r²SCAN predicts that Mg2 Si1 Te4 (I4̄2m, #121) has a me* of 0.65 m_e.

DFT-LDA gives As1 Ca1 Mg1 P1 Sr1 (Cmc2₁, #36) a formation energy from the elements of -1.15 eV atom⁻¹.

HSE12s gives Pt3 S5 Te3 Zr1 (P3m1, #156) a theoretical bandgap of 0.00 eV.

BLYP predicts that ordered Zr₀.₅Ti₀.₅ZnSi₂ (P4mm, #99) has a D(E) averaged from about 0.2 eV below to about 0.2 eV above EF of 0.366 states/eV per atom.

GGA-PBEsol predicts that α-quartz SiO2 (P3221) (+4.5% shear strain between [1-100] and [0001]) has a strain energy of 4.551 meV/atom and a tangential stress of 2.565 GPa.

HSE gives As5 In6 P1 (P4̄m2, #115) a theoretical Eg (direct) of 0.532 eV.

TM predicts that Si1 Te1 Y2 (C2/m, #12) has a cell volume per atom of 26.4 A^3/atom.

SevenNet-l3i5 (machine-learned potential) predicts that Al1 Ga2 Zr1 (I4̄m2, #119) has a cell volume per atom of 17.5 A^3/atom.

MEAM (force field) predicts that Co1 Fe3 Ni2 (Pmmm, #47) has a bulk modulus B0 of 193 GPa.

r²SCAN+rVV10 gives Hf1 Pt3 Sn3 Zr2 (Amm2, #38) (remark: doubtful: it includes the strain energy of another functional's geometry) a formation energy from the elements of -0.89 eV atom⁻¹.

PET-OMat-S (machine-learned potential) gives Ge1 Hf1 O8 Pb2 (Cmm2, #35) a lowest ω_opt(Γ) (< 0 if imaginary) of 69.94 1/cm, a direction-averaged lattice contribution to the thermal conductivity at 300 K of 8.840 W/m·K and an average lattice thermal conductivity of the isotopically pure crystal at 300 K of 8.876 W/m·K.

r²SCAN+rVV10 predicts that B2 Re1 V1 (Amm2, #38) has a cell volume per atom of 9.4 A^3/atom.